With DFT (r2SCAN), we obtain for intermetallic HfScMn₄Al₈ in No. 123 a near-Fermi-level density of states (DOS, window half-width ≈ 0.4 eV) of 0.497 states/eV per atom, an electron spin polarization in an energy window around EF of -14.25 % and a largest atomic spin magnetic moment of 2.987 Bohr magnetons.
With hybrid DFT (HSE06), we obtain for neutral P on the Sb site in Sr₄SbP₂ in No. 122 (simulation box of 28 atoms) a near-Fermi-level density of states (DOS, window half-width ≈ 0.4 eV) of 0.642 states/eV per atom.
Calculations on Sn₃SiO₈ in No. 115 with revPBE0 yield a theoretical band gap Eg of 4.81 eV.
Calculations on the cesium manganese chloride Cs₂MnCl₆ in No. 225 with hybrid DFT (HSE06) yield a magnetic moment per atom of 0.33 μ_B/atom.
With hybrid DFT (HSE06), we obtain for the (100) surface of FeIr2Pt in I-4m2 (5.7 Å film) a near-Fermi-level density of states (DOS, window half-width ≈ 0.2 eV) of 0.556 states/eV per atom, an electron spin polarization in an energy window around EF of -25.10 % and a largest atomic spin magnetic moment of 3.684 Bohr magnetons.
With r²SCAN+rVV10, we obtain for the (100) facet of copper nickel oxide CuNiO₂ in No. 12 (film 12.1 angstroms in thickness) (remark: doubtful) a specific surface energy of 1.03 J m⁻².
With DFT-PBEsol, we obtain for the (010) surface of Ag3BiTe4 in Pmn21 (15.5 Å film) a WF of 4.88 eV.
With DFT-PBEsol, we obtain for a sheet of In2Si2TeS5 (remark: doubtful: the cell and its end members may not have kept one structure) an E_mix (reference: InSiTe₃ and InSiS₃ sheets of the same type) of 12.09 meV atom⁻¹.